## trigonal Ta$_3$MoZn$_8$ in No. 156
r2SCAN results
Ta 5d PDOS per atom integrated over occupied states: 4.6
barycentre of the filled part of the Ta 5d band referenced to the Fermi energy: -1.77 eV
Mo 4d PDOS per atom integrated over occupied states: 5.8
barycentre of the filled part of the Mo 4d band referenced to the Fermi energy: -1.72 eV
Zn 3d PDOS per atom integrated over occupied states: 9.9
barycentre of the filled part of the Zn 3d band referenced to the Fermi energy: -7.59 eV